Computed values

Compound & Case & Method & Remark & E_c,int from the path's maximum slope, forward direction [MV/cm] & Backward intrinsic coercive field (maximum-slope estimate from the switching path) [MV/cm] \\
\hline
Zn-doped polar orthorhombic ZrO2 (Pca2₁) with Zn on 3.12% of cation sites and charge-compensating vacancies on 1.56% of O sites & (111)-oriented film at -2% epitaxial strain, biaxial, one Zr31ZnO63 special quasirandom structure, uniform switching in which polar layers become spacers and vice versa & GGA-PBEsol & the same calculation in r2SCAN+rVV10 missed its lab check; real films switch at far lower fields & 7.3 & 4.7 \\